A C atom (in C4F5; bonded to 2 C and F) of reacted hexafluorobutadiene (split into C4F5 (on Si) and F (on Si)) on Si(100)-(2×1), with one OH and one H on each dimer, and every OH on the same side of the row (coverage 0.85 per nm²) was studied in r2SCAN+rVV10 (remark: other products may be lower), where its min. C-C bond distance equals 1.33 angstrom, its longest C-C bond distance equals 1.45 angstrom, its C–F bond length equals 1.36 angstrom and its height relative to the topmost heavy atom of the surface before adsorption equals 1.1 angstrom.
Within harmonic transition-state theory on r2SCAN+rVV10//rev-vdW-DF2, CH3C(CH2)CH3(ads) → CH3C(CH2)CH2(ads) + H(ads) on Si-terminated tetragonal WSi2(112) (remark: the same calculation in rev-vdW-DF2 missed its lab check on barriers) is found to have a log10 k_fwd (s⁻¹) at 200 °C of 7.4, a log10 k_fwd (s⁻¹) at 300 °C of 8.5, a log10 k_fwd (s⁻¹) at 400 °C of 9.3, a log10 kb (s⁻¹ per site, unit coverages) at 300 °C of 4.5 and a base-10 logarithm of the reactive sticking coefficient at 300 °C of 0.0.
Within RPBE, a Σ19 symmetric tilt boundary with boundary plane (532) and tilt axis [-111] in CsCl-type RhAl (remark: not checked against measurements) is found to have a grain boundary energy per unit area of 1.130 J m⁻².
the elementary step Mo(CH3NCH2)* + * → Mo* + CH3NCH2* on Mo(111) was studied in rev-vdW-DF2 (remark: this method missed its lab check), where its reaction barrier measured from the adsorbed reactant equals 0.65 eV.
Within RPBE//rev-vdW-DF2, the CH2CO adsorbate on Ru(10-11) (remark: the same calculation in rev-vdW-DF2 missed its lab check) is found to have an adsorption energy E_ads (negative = bound) of -1.50 eV and an E_form (ref. CH4(g), H2O(g), H2(g)) of 2.45 eV.
Trichloro(cyclopentadienyl)hafnium adsorbed on a-TiO2 with an OH site density of 4.1 sites/nm² (1.46 nm² supercell, gas pressure 10 Pa) was studied in transition-state theory on rev-vdW-DF2//r2SCAN+rVV10 (remark: not checked against measurements; one patch of a glass that a learned potential made), where its log10 of the equilibrium fractional coverage of the molecular (non-dissociated) precursor state at 250 °C, ignoring its reactions equals -2.4.
Within r2SCAN meta-GGA, the point defect Li_{i} in beta-silicon nitride (net charge +1 e) (remark: rough, as an atom is too loosely held to be harmonic) is found to have a longitudinal force constant ΦL(Li–N) for the 6 N atoms nearest to Li of -0.8 eV/Å².
A Ga atom (bonded to 4 O; 3.96 Å from the defect) at an O vacancy (charge 0; the missing O was bonded to 1 In, 1 Ga and 1 Zn; nearest metals Ga at 1.6 Å, Zn at 1.8 Å, In at 2.0 Å, Zn at 3.4 Å and Ga at 3.5 Å) in amorphous oxide with a metal composition of In:Ga:Zn = 1:2:1 was studied in r2SCAN meta-GGA (remark: not checked against measurements; a learned potential made the glass; with the core hole its sign may differ), where its initial-state Ga 1s core-level shift (CLS) from the mean Ga binding energy in the defect-free film equals -0.14 eV and its ΔEB(Ga 1s, initial state) with respect to the same site in the defect-free cell equals -0.03 eV.
Within ωB97M-V/SMD//B3LYP-D4, Si-N bond breaking by aqueous NH4⁺/HF2⁻ etchant in the Si nitride model cluster Si(NH2)3-NH2 (3 extra explicit H2O, [preassociated etchant] = 1 M, associative mechanism) (remark: this method missed its lab check; the change with temperature is unreliable; ωB97M-V's Si-N barriers are far below those from measured etch rates) is found to have a Gibbs free energy barrier at 80 °C (largest rise from the reactants or any preceding minimum) of 37.1 kJ mol⁻¹ and a base-10 logarithm of the per-bond Eyring rate in s⁻¹ at 80 °C and a pre-associated etchant concentration of 1 mol L⁻¹ of 7.4.
An O atom (bonded to 2 In and 2 Zn; 3.93 Å from the defect) at an O vacancy (charge +2; the missing O was bonded to 2 Ga and 1 Zn; nearest metals Zn at 1.6 Å, Ga at 2.3 Å, Ga at 2.3 Å, Ga at 2.6 Å and Ga at 3.2 Å) in non-crystalline InGaZnO4 was studied in HSE06 on r2SCAN geometries (remark: such values missed their lab check; a learned potential made the glass), where its C_Q(¹⁷O) equals 3.39 MHz.
oxygen interstitial (O_i) in a-In-Ga-Zn-O with In:Ga:Zn = 3:1:1 (peroxide site, distances for charge 0: r(In–O_a) = 2.11, 2.11 Å, r(Zn–O_b) = 2.06 Å, r(In–O_b) = 2.15 Å) was studied in HISS (remark: a learned potential made the glass; not checked against measurements, and a related check on crystals missed; a single hole may be bound too weakly; one site in one model; a lower form of another sort isn't counted), where its transition level ε(0/−) measured down from the CBM equals 0.15 eV, its transition level ε(−/2−) measured down from the CBM equals 2.20 eV, its transition level ε(0/−) measured from the VBM equals 2.97 eV and its transition level ε(−/2−) measured from the VBM equals 0.92 eV.
Within r2SCAN meta-GGA, an O atom (bonded to 1 In and 3 Zn; 2.98 Å from the defect) at an O vacancy (charge 0; the missing O was bonded to 2 Ga and 1 Zn; nearest metals Ga at 1.4 Å, Ga at 1.4 Å, Zn at 2.1 Å, In at 3.1 Å and Zn at 3.2 Å) in amorphous oxide with a metal composition of In:Ga:Zn = 1:1:2 (remark: not checked against measurements; a learned potential made the glass; with the core hole its sign may differ) is found to have an initial-state O 1s core-level shift (CLS) from the mean O binding energy in the defect-free film of -0.10 eV and a ΔEB(O 1s, initial state) with respect to the same site in the defect-free cell of -0.20 eV.